Relaxed structures from a DFT study of these cases:
- interstitial H in TaSi2 (P6222)
- interstitial H next to a vacancy of Ta in TaSi2 (P6222)
- off-center H on Si's site in TaSi2 (P6222)

They can include metastable forms and reference structures, such as a clean host or a free molecule. Learned potentials proposed many of the starting structures, and made any amorphous part.

A periodic cell (HSi162Ta81), relaxed in r2SCAN:
244
Lattice="14.3266 0 0 -7.1633 12.4072 0 0 0 19.6811" pbc="T T T"
Si 1.163 0.647 1.064
Si 5.914 0.656 1.092
Si 10.689 0.656 1.094
Ta -1.191 2.065 1.098
Ta 3.583 2.067 1.09
Ta 8.357 2.067 1.092
Si 1.249 3.479 1.095
Si 6.026 3.479 1.092
Si 10.796 3.483 1.085
Si -1.254 4.792 1.091
Si 3.524 4.791 1.092
Si 8.296 4.792 1.091
Ta 1.194 6.203 1.094
Ta 5.968 6.203 1.092
Ta 10.743 6.203 1.09
Si -1.137 7.616 1.092
Si 3.64 7.617 1.093
Si 8.414 7.615 1.092
Si -3.638 8.925 1.092
Si 1.137 8.927 1.093
Si 5.911 8.924 1.092
Ta -5.967 10.336 1.088
Ta -1.192 10.339 1.092
Ta 3.585 10.341 1.095
Si -3.518 11.749 1.093
Si 6.028 11.746 1.09
Si 1.254 11.751 1.093
Si 0.018 1.181 3.222
Ta 7.164 -0.001 3.28
Ta 11.945 0 3.282
Si 4.777 1.311 3.278
Si 9.549 1.31 3.28
Si 2.403 2.836 3.273
Si 7.162 2.824 3.279
Si 11.907 2.832 3.258
Ta 4.775 4.136 3.28
Ta 9.546 4.138 3.276
Ta -0.009 4.157 3.288
Si 7.161 5.448 3.279
Si -2.399 5.459 3.277
Si 2.391 5.455 3.278
Si -0.001 6.965 3.281
Si 4.775 6.959 3.28
Si 9.549 6.962 3.278
Ta -2.388 8.272 3.281
Ta 2.387 8.271 3.281
Ta 7.163 8.266 3.28
Si -4.774 9.578 3.278
Si 0.001 9.585 3.28
Si 4.773 9.58 3.282
Si -2.384 11.092 3.28
Si 2.388 11.094 3.28
Si 7.165 11.05 3.282
Ta -4.778 12.405 3.279
H -0.244 2.617 4.374
Si 13.181 0.624 5.489
Si 3.643 0.653 5.466
Si 8.414 0.656 5.467
Ta 1.208 2.05 5.459
Ta 5.969 2.068 5.467
Ta 10.748 2.073 5.465
Si 3.532 3.479 5.47
Si 8.295 3.48 5.465
Si -1.356 3.56 5.525
Si 1.269 4.799 5.474
Si 6.026 4.792 5.467
Si 10.765 4.815 5.465
Ta -1.197 6.203 5.469
Ta 3.582 6.202 5.467
Ta 8.353 6.206 5.467
Si -3.643 7.62 5.469
Si 1.136 7.618 5.469
Si 5.911 7.614 5.468
Si -1.137 8.932 5.467
Si 3.639 8.926 5.468
Si 8.416 8.924 5.469
Ta -3.582 10.339 5.466
Ta 1.194 10.34 5.468
Ta 5.969 10.334 5.471
Si -6.023 11.736 5.47
Si -1.25 11.751 5.467
Si 3.522 11.751 5.467
Ta -1.195 2.072 7.649
Si 1.135 0.654 7.656
Si 5.912 0.656 7.654
Si 10.688 0.657 7.653
Ta 3.581 2.068 7.653
Ta 8.36 2.07 7.653
Si 1.249 3.478 7.652
Si 6.028 3.479 7.654
Si 10.798 3.483 7.657
Si -1.246 4.819 7.683
Si 3.524 4.792 7.655
Si 8.296 4.793 7.655
Ta -3.584 6.207 7.659
Ta 1.193 6.205 7.657
Ta 5.968 6.203 7.655
Si -1.135 7.622 7.655
Si 3.639 7.615 7.655
Si 8.414 7.615 7.656
Si -3.641 8.929 7.655
Si 1.137 8.929 7.655
Si 5.91 8.924 7.656
Ta -1.193 10.341 7.655
Ta 3.581 10.339 7.655
Ta 8.356 10.338 7.657
Si 6.026 11.744 7.662
Si -3.523 11.75 7.655
Si 1.253 11.753 7.654
Ta 2.387 0 9.841
Ta 7.163 0.001 9.841
Ta 11.939 0.001 9.841
Si -0.001 1.313 9.84
Si 4.775 1.312 9.84
Si 9.551 1.312 9.841
Si 2.388 2.823 9.84
Si 7.163 2.824 9.84
Si 11.94 2.825 9.84
Ta 0.001 4.135 9.844
Ta 4.775 4.135 9.84
Ta 9.55 4.137 9.842
Si -2.394 5.45 9.85
Si 2.387 5.446 9.842
Si 7.162 5.448 9.842
Si 0.001 6.963 9.844
Si 4.775 6.959 9.841
Si 9.549 6.962 9.843
Ta -2.388 8.273 9.842
Ta 2.388 8.272 9.842
Ta 7.163 8.272 9.842
Si -4.776 9.583 9.842
Si 0 9.585 9.842
Si 4.775 9.583 9.842
Si -2.388 11.096 9.841
Si 2.388 11.097 9.841
Si 7.165 11.095 9.844
Si 3.64 0.656 12.027
Si 8.415 0.656 12.027
Si 13.191 0.657 12.027
Ta 1.194 2.068 12.027
Ta 5.969 2.068 12.027
Ta 10.745 2.068 12.027
Si -1.252 3.48 12.028
Si 3.524 3.48 12.027
Si 8.298 3.48 12.028
Si 1.252 4.792 12.029
Si 6.027 4.791 12.028
Si 10.801 4.791 12.031
Ta -1.194 6.204 12.029
Ta 3.581 6.204 12.028
Ta 8.357 6.204 12.028
Si -3.64 7.616 12.028
Si 1.137 7.616 12.029
Si 5.911 7.615 12.028
Si -1.136 8.928 12.028
Si 3.639 8.927 12.028
Si 8.415 8.928 12.028
Ta -3.581 10.339 12.028
Ta 1.194 10.34 12.028
Ta 5.969 10.34 12.028
Si -6.027 11.752 12.028
Si -1.251 11.751 12.027
Si 3.524 11.752 12.027
Si 1.136 0.656 14.214
Si 5.912 0.656 14.214
Si 10.687 0.656 14.214
Ta -1.194 2.068 14.214
Ta 3.582 2.068 14.213
Ta 8.357 2.068 14.214
Si 1.252 3.48 14.214
Si 6.027 3.48 14.214
Si 10.803 3.479 14.215
Si -1.251 4.791 14.215
Si 3.523 4.791 14.214
Si 8.299 4.791 14.214
Ta -3.582 6.204 14.215
Ta 1.194 6.204 14.215
Ta 5.969 6.203 14.214
Si -1.136 7.616 14.215
Si 3.639 7.616 14.214
Si 8.415 7.616 14.214
Si -3.639 8.927 14.214
Si 1.136 8.928 14.215
Si 5.911 8.927 14.214
Ta -5.969 10.339 14.214
Ta -1.193 10.34 14.214
Ta 3.582 10.34 14.214
Si -3.523 11.751 14.214
Si 1.252 11.752 14.214
Si 6.027 11.752 14.213
Ta 2.388 0 16.399
Ta 7.164 0 16.4
Ta 11.939 0 16.401
Si 0 1.311 16.4
Si 4.776 1.312 16.399
Si 9.552 1.312 16.401
Si 2.388 2.824 16.399
Si 7.163 2.824 16.4
Si 11.939 2.824 16.401
Ta 0 4.136 16.401
Ta 4.775 4.136 16.4
Ta 9.551 4.135 16.4
Si -2.387 5.447 16.4
Si 2.388 5.447 16.401
Si 7.163 5.447 16.4
Si 0 6.96 16.401
Si 4.775 6.959 16.401
Si 9.551 6.96 16.4
Ta -2.388 8.272 16.401
Ta 2.388 8.271 16.401
Ta 7.163 8.271 16.4
Si -4.775 9.583 16.4
Si 0 9.583 16.401
Si 4.775 9.582 16.401
Si -2.387 11.096 16.4
Si 2.388 11.096 16.401
Si 7.161 11.094 16.397
Si 3.642 0.655 18.584
Si 8.416 0.656 18.587
Si 13.192 0.656 18.588
Ta 1.194 2.069 18.584
Ta 5.97 2.068 18.587
Ta 10.746 2.067 18.588
Si -1.251 3.478 18.588
Si 3.522 3.48 18.586
Si 8.299 3.479 18.587
Si 1.251 4.792 18.588
Si 6.027 4.791 18.587
Si 10.804 4.793 18.584
Ta -1.194 6.203 18.587
Ta 3.581 6.204 18.588
Ta 8.357 6.203 18.586
Si -3.639 7.615 18.586
Si 1.136 7.615 18.588
Si 5.911 7.614 18.587
Si -1.135 8.927 18.587
Si 3.639 8.927 18.588
Si 8.417 8.925 18.586
Ta -3.58 10.338 18.587
Ta 1.195 10.339 18.588
Ta 5.97 10.338 18.586
Si -6.028 11.745 18.579
Si -1.25 11.75 18.586
Si 3.524 11.751 18.588

A periodic cell (HSi162Ta80), relaxed in r2SCAN:
243
Lattice="14.3266 0 0 -7.1633 12.4072 0 0 0 19.6811" pbc="T T T"
H 12.021 1.3 0.074
Si 10.602 0.626 1.143
Si 1.054 0.691 1.077
Si 5.902 0.657 1.094
Ta 3.585 2.071 1.098
Ta 8.345 2.058 1.101
Si 1.228 3.466 1.095
Si 6.026 3.479 1.093
Si 10.873 3.472 1.088
Si -1.266 4.702 1.112
Si 3.508 4.782 1.093
Si 8.318 4.779 1.089
Ta 1.203 6.207 1.088
Ta 5.975 6.207 1.093
Ta 10.754 6.185 1.093
Si -1.139 7.588 1.101
Si 3.64 7.618 1.094
Si 8.421 7.617 1.095
Si -3.644 8.922 1.093
Si 1.133 8.92 1.092
Si 5.915 8.95 1.1
Ta -1.204 10.333 1.094
Ta 3.574 10.342 1.091
Ta -5.973 10.353 1.097
Si 1.231 11.738 1.095
Si -3.547 11.76 1.087
Si 6.062 11.794 1.133
Si -0.093 1.431 3.196
Si 12.027 2.706 3.186
Ta 2.369 0.021 3.267
Si 4.77 1.317 3.282
Si 9.542 1.325 3.298
Si 2.376 2.826 3.273
Si 7.16 2.822 3.283
Ta 0.01 4.145 3.306
Ta 4.78 4.138 3.279
Ta 9.562 4.121 3.276
Si -2.38 5.449 3.287
Si 2.391 5.448 3.275
Si 7.174 5.44 3.277
Si -0.002 6.95 3.278
Si 4.778 6.958 3.279
Si 9.555 6.952 3.284
Ta -2.391 8.272 3.281
Ta 2.387 8.272 3.277
Ta 7.166 8.266 3.281
Si -4.779 9.586 3.285
Si -0.007 9.582 3.28
Si 4.777 9.588 3.278
Si -2.404 11.103 3.276
Si 2.376 11.094 3.278
Si 7.159 11.087 3.291
Ta -0.012 12.405 3.282
Ta 4.759 12.399 3.303
Si 3.627 0.659 5.462
Si 8.409 0.654 5.468
Si 13.202 0.667 5.455
Ta 1.192 2.065 5.461
Ta 5.966 2.068 5.469
Ta 10.745 2.073 5.463
Si -1.268 3.47 5.457
Si 3.523 3.48 5.462
Si 8.305 3.478 5.467
Si 1.253 4.791 5.471
Si 6.028 4.793 5.467
Si 10.811 4.779 5.462
Ta -1.193 6.204 5.474
Ta 3.582 6.206 5.467
Ta 8.362 6.198 5.467
Si -3.641 7.617 5.467
Si 1.136 7.617 5.467
Si 5.91 7.617 5.466
Si -1.138 8.926 5.466
Si 3.637 8.927 5.467
Si 8.414 8.925 5.467
Ta -3.591 10.345 5.466
Ta 1.189 10.338 5.468
Ta 5.965 10.34 5.473
Si -6.037 11.766 5.462
Si -1.26 11.75 5.467
Si 3.519 11.753 5.471
Si 1.251 3.475 7.649
Si -1.25 4.783 7.649
Ta -3.581 6.204 7.649
Ta 8.355 10.339 7.648
Si 6.024 11.76 7.649
Si 1.135 0.659 7.653
Si 5.909 0.655 7.654
Si 10.687 0.661 7.65
Ta -1.195 2.068 7.662
Ta 3.582 2.069 7.653
Ta 8.355 2.067 7.655
Si 6.028 3.481 7.654
Si 10.802 3.478 7.654
Si 3.523 4.789 7.652
Si 8.301 4.79 7.654
Ta 1.192 6.203 7.654
Ta 5.968 6.204 7.654
Si -1.137 7.618 7.656
Si 3.638 7.616 7.654
Si 8.414 7.614 7.654
Si -3.639 8.929 7.653
Si 1.136 8.927 7.655
Si 5.912 8.926 7.655
Ta -1.194 10.339 7.654
Ta 3.582 10.341 7.654
Si -3.527 11.754 7.652
Si 1.252 11.752 7.655
Ta 2.387 0 9.84
Ta 7.163 0 9.841
Ta 11.938 0 9.839
Si 0.001 1.311 9.841
Si 4.775 1.312 9.84
Si 9.551 1.312 9.84
Si 2.388 2.825 9.839
Si 7.164 2.825 9.841
Si 11.937 2.825 9.842
Ta 0.001 4.136 9.839
Ta 4.776 4.136 9.84
Ta 9.551 4.136 9.842
Si -2.387 5.448 9.838
Si 2.389 5.448 9.84
Si 7.164 5.447 9.84
Si 0 6.96 9.841
Si 4.775 6.96 9.84
Si 9.552 6.959 9.839
Ta -2.389 8.272 9.841
Ta 2.388 8.272 9.842
Ta 7.164 8.271 9.841
Si -4.777 9.584 9.838
Si 0 9.583 9.841
Si 4.776 9.584 9.841
Si -2.389 11.096 9.839
Si 2.388 11.096 9.841
Si 7.161 11.095 9.837
Si 3.639 0.656 12.026
Si 8.416 0.656 12.028
Si 13.191 0.654 12.025
Ta 1.195 2.068 12.027
Ta 5.97 2.068 12.027
Ta 10.745 2.067 12.029
Si -1.252 3.482 12.025
Si 3.524 3.481 12.027
Si 8.3 3.479 12.029
Si 1.252 4.793 12.027
Si 6.028 4.791 12.028
Si 10.802 4.791 12.03
Ta -1.194 6.204 12.027
Ta 3.582 6.205 12.027
Ta 8.357 6.204 12.027
Si -3.639 7.613 12.029
Si 1.136 7.615 12.027
Si 5.912 7.617 12.029
Si -1.136 8.926 12.028
Si 3.64 8.928 12.028
Si 8.415 8.927 12.028
Ta -3.581 10.338 12.026
Ta 1.194 10.339 12.028
Ta 5.97 10.339 12.027
Si -6.027 11.749 12.025
Si -1.251 11.752 12.027
Si 3.525 11.751 12.029
Si 1.136 0.657 14.209
Si 5.913 0.656 14.213
Si 10.692 0.654 14.219
Ta -1.195 2.068 14.204
Ta 3.583 2.067 14.213
Ta 8.362 2.068 14.217
Si 1.253 3.483 14.212
Si 6.028 3.479 14.214
Si 10.807 3.474 14.218
Si -1.252 4.79 14.212
Si 3.524 4.793 14.215
Si 8.298 4.793 14.213
Ta 1.196 6.204 14.214
Ta 5.97 6.203 14.215
Ta 10.744 6.201 14.22
Si -1.134 7.612 14.215
Si 3.642 7.617 14.215
Si 8.414 7.616 14.215
Si -3.636 8.926 14.214
Si 1.136 8.926 14.215
Si 5.911 8.93 14.215
Ta -5.966 10.34 14.217
Ta -1.192 10.339 14.213
Ta 3.582 10.34 14.216
Si -3.518 11.749 14.21
Si 1.254 11.752 14.213
Si 6.028 11.753 14.215
Ta 2.394 0 16.389
Ta 7.163 0.002 16.4
Si 0.009 1.32 16.376
Si 4.778 1.313 16.4
Si 9.558 1.309 16.404
Si 2.393 2.829 16.395
Si 7.165 2.825 16.401
Si 11.955 2.835 16.414
Ta 0.003 4.142 16.396
Ta 4.779 4.138 16.401
Ta 9.553 4.139 16.395
Si -2.38 5.436 16.408
Si 7.165 5.449 16.403
Si 2.391 5.452 16.405
Si -0.002 6.95 16.405
Si 4.78 6.964 16.402
Si 9.55 6.959 16.403
Ta -2.386 8.264 16.401
Ta 2.389 8.271 16.399
Ta 7.162 8.282 16.403
Si -4.772 9.58 16.4
Si -0.003 9.578 16.402
Si 4.779 9.594 16.407
Si -2.387 11.095 16.401
Si 2.381 11.09 16.4
Si 7.165 11.106 16.404
Ta 4.782 12.405 16.412
Si 8.404 0.649 18.591
Si 3.636 0.658 18.587
Si 13.233 0.734 18.595
Ta 10.755 2.039 18.594
Ta 1.199 2.072 18.559
Ta 5.971 2.067 18.589
Si -1.174 3.383 18.641
Si 3.529 3.484 18.593
Si 8.306 3.477 18.591
Si 1.252 4.784 18.592
Si 6.03 4.795 18.589
Si 10.798 4.782 18.582
Ta -1.186 6.176 18.6
Ta 3.588 6.208 18.591
Ta 8.359 6.204 18.59
Si -3.634 7.606 18.584
Si 1.14 7.609 18.586
Si 5.912 7.631 18.592
Si -1.136 8.91 18.592
Si 3.637 8.929 18.588
Si 8.413 8.931 18.587
Ta -3.578 10.333 18.587
Ta 1.186 10.332 18.588
Ta 5.963 10.374 18.601
Si -5.992 11.743 18.583
Si -1.254 11.747 18.587
Si 3.498 11.727 18.573

A periodic cell (HSi161Ta81), relaxed in r2SCAN:
243
Lattice="14.3266 0 0 -7.1633 12.4072 0 0 0 19.6811" pbc="T T T"
Si 1.171 0.71 1.122
Si 5.899 0.659 1.11
Si 10.689 0.656 1.091
Ta 3.602 2.072 1.057
Ta 8.365 2.071 1.091
Ta 13.125 2.071 1.084
Si 6.032 3.48 1.086
Si 10.802 3.482 1.091
Si -1.242 4.792 1.078
Si 3.503 4.757 1.131
Si 8.302 4.796 1.095
Ta 1.196 6.214 1.095
Ta 5.968 6.204 1.091
Ta 10.741 6.206 1.092
Si -1.135 7.614 1.094
Si 3.639 7.612 1.097
Si 8.413 7.619 1.094
Si -3.638 8.93 1.094
Si 1.136 8.928 1.093
Si 5.912 8.93 1.095
Ta -5.965 10.346 1.096
Ta -1.194 10.335 1.094
Ta 3.584 10.344 1.093
Si -3.521 11.76 1.097
Si 1.25 11.755 1.095
Si 6.038 11.764 1.095
Si 1.303 3.446 1.183
Ta 7.159 0.005 3.281
Ta 11.941 0.002 3.281
Si 9.551 1.311 3.28
Si 0.025 1.374 3.269
Si 4.707 1.385 3.281
Si 7.159 2.814 3.277
Si 11.94 2.819 3.282
Ta 9.55 4.134 3.28
Ta -0.052 4.153 3.273
Ta 4.824 4.154 3.278
Si 2.39 5.331 3.275
Si -2.381 5.44 3.273
Si 7.159 5.44 3.284
Si 0.008 6.947 3.284
Si 4.767 6.948 3.275
Si 9.551 6.959 3.279
Ta -2.387 8.273 3.282
Ta 2.388 8.255 3.28
Ta 7.164 8.277 3.281
Si -4.777 9.582 3.284
Si 0.004 9.581 3.28
Si 4.774 9.584 3.278
Si -2.385 11.106 3.279
Si 2.387 11.098 3.28
Si 7.166 11.111 3.279
Ta -4.772 12.402 3.301
H 2.252 1.857 3.865
Si 3.492 3.475 5.395
Si 1.274 4.749 5.422
Si 3.668 0.63 5.487
Si 8.415 0.654 5.468
Si 13.204 0.655 5.457
Ta 1.207 2.053 5.471
Ta 5.971 2.065 5.471
Ta 10.74 2.068 5.468
Si -1.251 3.478 5.474
Si 8.298 3.479 5.467
Si 6.019 4.789 5.479
Si 10.804 4.792 5.465
Ta -1.189 6.197 5.469
Ta 3.58 6.214 5.463
Ta 8.361 6.203 5.468
Si -3.637 7.611 5.468
Si 1.14 7.608 5.463
Si 5.91 7.614 5.465
Si -1.132 8.922 5.467
Si 3.64 8.928 5.467
Si 8.416 8.925 5.47
Ta -3.574 10.331 5.47
Ta 1.193 10.34 5.468
Ta 5.968 10.337 5.465
Si -6.03 11.75 5.473
Si -1.244 11.748 5.467
Si 3.526 11.752 5.466
Si 1.137 0.66 7.648
Ta 3.589 2.066 7.648
Si 1.255 3.479 7.646
Si 3.53 4.769 7.616
Ta 1.194 6.196 7.643
Si 5.915 0.65 7.656
Si 10.689 0.655 7.654
Ta 8.359 2.067 7.655
Ta 13.131 2.063 7.656
Si 6.025 3.479 7.652
Si 10.802 3.479 7.654
Si -1.248 4.788 7.653
Si 8.3 4.79 7.654
Ta 5.971 6.205 7.656
Ta 10.745 6.201 7.656
Si -1.135 7.611 7.654
Si 3.638 7.614 7.652
Si 8.415 7.613 7.655
Si -3.638 8.923 7.655
Si 1.138 8.921 7.65
Si 5.914 8.927 7.653
Ta -5.968 10.337 7.656
Ta -1.191 10.335 7.656
Ta 3.585 10.34 7.654
Si -3.523 11.744 7.659
Si 1.254 11.749 7.655
Si 6.028 11.752 7.652
Ta 2.388 -0.001 9.839
Si 0.001 1.31 9.839
Si 4.776 1.31 9.839
Si 9.552 1.309 9.841
Si 2.389 2.825 9.835
Si 7.162 2.824 9.839
Si 11.939 2.823 9.841
Ta 0.001 4.133 9.839
Ta 4.775 4.136 9.836
Ta 9.551 4.134 9.842
Si -2.386 5.445 9.84
Si 2.395 5.446 9.828
Si 7.164 5.446 9.841
Si 0.004 6.955 9.836
Si 4.774 6.957 9.839
Si 9.552 6.958 9.842
Ta -2.386 8.268 9.841
Ta 2.389 8.27 9.839
Ta 7.164 8.271 9.842
Si -4.774 9.581 9.842
Si 0.003 9.58 9.84
Si 4.777 9.582 9.84
Si -2.385 11.093 9.843
Si 2.389 11.093 9.841
Si 7.163 11.095 9.841
Ta 0.001 12.405 9.842
Ta 4.775 12.406 9.842
Si 3.639 0.656 12.026
Si 8.415 0.656 12.028
Si 13.191 0.656 12.027
Ta 1.195 2.068 12.025
Ta 5.968 2.069 12.026
Ta 10.745 2.068 12.027
Si -1.251 3.48 12.026
Si 3.524 3.481 12.026
Si 8.298 3.48 12.028
Si 1.255 4.794 12.022
Si 6.026 4.792 12.026
Si 10.803 4.792 12.028
Ta -1.193 6.204 12.026
Ta 3.581 6.204 12.026
Ta 8.357 6.204 12.028
Si -3.639 7.616 12.028
Si 1.136 7.615 12.026
Si 5.91 7.615 12.027
Si -1.135 8.927 12.027
Si 3.64 8.927 12.027
Si 8.415 8.927 12.028
Ta -3.581 10.339 12.028
Ta 1.194 10.34 12.028
Ta 5.97 10.339 12.028
Si -6.027 11.751 12.027
Si -1.251 11.751 12.028
Si 3.523 11.751 12.027
Si 1.136 0.657 14.214
Si 5.911 0.657 14.214
Si 10.687 0.657 14.214
Ta -1.194 2.069 14.213
Ta 3.58 2.068 14.214
Ta 8.356 2.068 14.214
Si 1.25 3.482 14.213
Si 6.026 3.48 14.214
Si 10.802 3.48 14.213
Si -1.252 4.792 14.213
Si 3.52 4.795 14.217
Si 8.298 4.792 14.214
Ta -3.583 6.204 14.214
Ta 1.193 6.204 14.213
Ta 5.968 6.204 14.215
Si -1.136 7.615 14.214
Si 3.639 7.616 14.214
Si 8.414 7.616 14.215
Si -3.641 8.928 14.215
Si 1.136 8.927 14.214
Si 5.911 8.927 14.215
Ta -5.97 10.34 14.214
Ta -1.194 10.339 14.214
Ta 3.582 10.34 14.214
Si -3.524 11.752 14.214
Si 1.253 11.752 14.214
Si 6.028 11.751 14.215
Ta 2.387 0.002 16.4
Ta 7.164 -0.001 16.398
Ta 11.939 0 16.401
Si -0.001 1.314 16.399
Si 4.774 1.311 16.402
Si 9.549 1.312 16.401
Si 2.386 2.828 16.401
Si 7.16 2.823 16.401
Si 11.939 2.825 16.401
Ta 0 4.139 16.402
Ta 4.775 4.138 16.399
Ta 9.55 4.135 16.399
Si -2.39 5.448 16.399
Si 2.379 5.449 16.412
Si 7.162 5.448 16.402
Si 0.002 6.959 16.4
Si 4.773 6.959 16.404
Si 9.55 6.962 16.4
Ta -2.388 8.273 16.4
Ta 2.388 8.272 16.401
Ta 7.163 8.273 16.402
Si -4.776 9.587 16.402
Si -0.001 9.584 16.401
Si 4.775 9.585 16.402
Si -2.387 11.097 16.402
Si 2.387 11.096 16.401
Si 7.167 11.097 16.405
Si 3.632 0.663 18.589
Si 8.412 0.657 18.587
Si 13.19 0.657 18.585
Ta 1.184 2.074 18.58
Ta 5.961 2.066 18.592
Ta 10.741 2.069 18.584
Si -1.251 3.482 18.585
Si 3.515 3.484 18.586
Si 8.298 3.485 18.588
Si 1.244 4.768 18.626
Si 6.023 4.795 18.587
Si 10.801 4.794 18.586
Ta -1.194 6.206 18.583
Ta 3.58 6.203 18.595
Ta 8.357 6.206 18.587
Si -3.64 7.618 18.587
Si 1.139 7.614 18.587
Si 5.911 7.618 18.588
Si -1.138 8.929 18.588
Si 3.639 8.927 18.591
Si 8.414 8.934 18.589
Ta -3.582 10.342 18.59
Ta 1.191 10.342 18.588
Ta 5.97 10.342 18.59
Si -6.029 11.767 18.598
Si -1.251 11.756 18.591
Si 3.522 11.752 18.587
